Calculated properties

DFT-PBEsol gives Ni2AuAg3 in P4/mmm, tetragonal a magnetization M of 0.06 μ_B/atom. BEEF-vdW predicts that Mn2Pt3Cu in P4/mmm has a magnetization M of 0.00 μ_B/atom. rVV10+SOC predicts that AgNi7 in P4/mmm, tetragonal has a magnetization M of 0.50 μ_B/atom. mBEEF predicts that MgRhF6 in R-3, rhombohedral has a magnetization M of 0.12 μ_B/atom. DFT-PBEsol gives ReFeB2 in Amm2 (on the lattice of MnFeB2) a magnetization M of 0.25 μ_B/atom. DFT-PBEsol gives VNiIrPt in Pmmm a magnetization M of 0.07 μ_B/atom. DFT-HSE06 gives Pt2Co3 in R-3m a magnetization M of 1.37 μ_B/atom. HLE17 predicts that Zr3V2CN4 in P3m1, trigonal has a magnetization M of 0.07 μ_B/atom. DFT (LDA) predicts that Fe2Co in P-3m1, trigonal (-1.5% equibiaxial strain in (0001)) has a magnetization M of 2.25 μ_B/atom. DFT-r2SCAN gives Rb2VF4 in I4/mmm, tetragonal ((001) plane strained biaxially by +1%, remaining dimensions unchanged) a magnetization M of 0.00 μ_B/atom. rVV10 predicts that VTe2 in R3m, rhombohedral has a magnetization M of 0.31 μ_B/atom. DFT-PBEsol predicts that Sc2MnIr2Sn in P-3m1, trigonal has a magnetization M of 0.63 μ_B/atom. DFT (LDA) gives AuMnS2 in R-3m a magnetization M of 0.50 μ_B/atom. DFT-HSE06 gives Mn2Co3Tl in Cmmm, orthorhombic (remark: doubtful: it relaxed to a cell whose proportions differ from the given one's by over 8%) a magnetization M of 2.29 μ_B/atom. DFT-PBEsol gives WFe3 in Pm-3m, cubic a magnetization M of 0.44 μ_B/atom. MS-PBEl gives MnAu5 in P-62m, hexagonal a magnetization M of 0.75 μ_B/atom. DFT (LDA) predicts that NaLi2MoF6 in R-3, rhombohedral (+3% [0001] uniaxial strain) has a magnetization M of 0.30 μ_B/atom. SCAN+rVV10 gives VPd2Al in Fm-3m, cubic (remark: not the ground state) a magnetization M of 0.57 μ_B/atom. DFT-PBEsol predicts that FeCo3 in R-3m, rhombohedral has a magnetization M of 1.78 μ_B/atom. PBEsol+U gives KCrO2 in Cmcm a magnetization M of 0.00 μ_B/atom. TM gives Fe3Zn in Cmmm (remark: doubtful) a magnetization M of 0.78 μ_B/atom. DFT-PBEsol predicts that Co3Ge in Pm-3m, cubic has a magnetization M of 0.68 μ_B/atom. r2SCAN+D3(BJ) predicts that Sc2TiInO in P4/mmm, tetragonal has a magnetization M of 0.28 μ_B/atom. PBEsol+SOC predicts that Ti2CuAl3 in R-3m, rhombohedral ((11-20) plane strained biaxially by +2.25%, remaining dimensions unchanged) has a magnetization M of 0.11 μ_B/atom. DFT-PBEsol predicts that Fe2Mn3Ni in C2/m (remark: not the ground state; doubtful) has a magnetization M of 0.28 μ_B/atom. DFT-PBEsol gives DyPdBi in F-43m (remark: not the ground state) a magnetization M of 1.62 μ_B/atom. optB86b-vdW gives Ba2NiCuAs2 in P-6m2, hexagonal (constrained to the Ba2NiAuAs2 lattice) a magnetization M of 0.01 μ_B/atom. LAK gives RbIrF6 in R-3m, rhombohedral (constrained to the KIrF6 lattice) a magnetization M of 0.25 μ_B/atom. LAK gives LiFeBr4 in I-4, tetragonal a magnetization M of 0.83 μ_B/atom. DFT-PBEsol gives NaCeOsH6 in F-43m, cubic (at 8 GPa) a magnetization M of 0.11 μ_B/atom. OFR2 predicts that SrMnGe in P4/nmm, tetragonal (+1% [001] uniaxial strain) has a magnetization M of 0.77 μ_B/atom. DFT-HSE06 gives SrCo2In2 in I4/mmm, tetragonal (constrained to the SrIr2In2 lattice) a magnetization M of 0.65 μ_B/atom.